Calculated properties

crystal; space group; system; method; remark; result
RbCdSbBr3Cl3; P1; -; GGA-PBEsol; doubtful; directionally averaged hole effective mass (harmonic mean) 3.653 m_0
hexagonal Zn3SeTe2(10-10) surface; P6_3mc; 3.6 Å slab; HSE; -; electron affinity χ 3.06 eV
monoclinic Cs2PbSbH; P2_1/m; -; r²SCAN; -; V/N 40.3 Å^3/atom
rhombohedral InNiF6 (indium nickel fluoride); R-3; (10-10) face, 7.3 Å slab; MACE-MPA-0 (machine-learned potential); -; surface energy σ 0.51 J/m²
tetragonal intermetallic Hf2Ni2GaBi; I-42d; -; PBEsol+DMFT; -; "maximum long-time d-shell magnetic moment in the paramagnetic phase 0.016 Bohr magnetons; maximum equal-time d-shell moment 1.004 Bohr magnetons"
tetragonal intermetallic Pt4Ni3Ga(100) surface; I4/mmm; 7.7 Å slab; HSE; doubtful: the cells may be in different spin or electronic states, so their differences needn't come from the stated change; work function φ 4.70 eV
rhombohedral intermetallic Sc4Rh2PdZn; R-3m; -; r²SCAN; -; "lattice parameter a 4.602 Å; lattice parameter c 22.67 Å"
hexagonal intermetallic Sc2HfZn6; P6/mmm; -; HSE; -; density of electronic states g(E) within roughly 0.2 eV on either side of the Fermi level 0.566 states/eV per atom
tetragonal intermetallic Ca3ZrPd4; P4/mmm; -; r²SCAN; -; density of electronic states g(E) within roughly 0.2 eV on either side of the Fermi level 0.428 states/eV per atom
tetragonal LaIr2GeSi; I4mm; -; HLE17; -; density of electronic states g(E) within roughly 0.4 eV on either side of the Fermi level 0.784 states/eV per atom
tetragonal intermetallic Fe6Co(110) surface; I4/mmm; 5.9 Å slab; PBEsol+DMFT; -; "maximum long-time d-shell magnetic moment in the paramagnetic phase 2.502 Bohr magnetons; maximum equal-time d-shell moment 2.734 Bohr magnetons"
tetragonal intermetallic TaFePt2; P4/mmm; neutral vacancy on the platinum sublattice, 32 atoms/cell; GGA-PBEsol; -; "density of electronic states g(E) within roughly 0.4 eV on either side of the Fermi level 0.628 states/eV per atom; near-EF spin polarization -52.74 %; total spin moment per cell 7.372 Bohr magnetons; largest local spin magnetic moment μ_spin 1.362 Bohr magnetons"